First-principles data

1. Ba2HfTiRh2Sb4 in C222: DFT (PBEsol) mean density of states in a window of roughly ±0.2 eV centred on E_F 0.490 states/eV per atom, modulus of rigidity (Hill average) 10.23 GPa, Young's modulus (Voigt–Reuss–Hill average) 29.11 GPa, polycrystalline Poisson's ratio ν (Hill average) 0.423, longitudinal wave velocity of the polycrystalline aggregate 3.144 km/s, S-wave velocity of the polycrystalline material 1.149 km/s
2. TiTaAl6 in P4/mmm: HSE06 hybrid DFT mean density of states in a window of roughly ±0.2 eV centred on E_F 0.231 states/eV per atom
3. L12 Pd3Sn: DFT (PBEsol) modulus of rigidity (Hill average) 67.19 GPa, Young's modulus (Voigt–Reuss–Hill average) 179.2 GPa, C11 245.6 GPa, C12 146.0 GPa, C44 82.12 GPa, polycrystalline Poisson's ratio ν (Hill average) 0.333
4. LaMg2Ag4 in I4/mmm, on the lattice of SrMg2Ag4: DFT (PBEsol) bulk resistivity at room temperature 19.2 uOhm cm
5. Ir2CuPtAl4 in C222: r2SCAN meta-GGA mean atomic volume 13.7 Å^3/atom
6. B3As2Sb in Imm2: DFT (PBEsol) softest optical mode frequency at q = 0 (negative if unstable) 140.5 1/cm, average κ_L at 300 K 265.4 W m⁻¹ K⁻¹, isotopically pure lattice thermal conductivity κ_pure at 300 K, averaged over x, y and z 320.4 W m⁻¹ K⁻¹
7. La4O2TeS3 in Cm: r2SCAN+D3(BJ) electron effective mass 0.52 mₑ
8. ordered Mg0.2Cd0.8S in I-4: DFT (PBEsol) C13 53.98 GPa, C33 73.41 GPa, C44 26.24 GPa, polycrystalline Poisson's ratio ν (Hill average) 0.367, longitudinal wave velocity of the polycrystalline aggregate 4.395 km/s, S-wave velocity of the polycrystalline material 2.014 km/s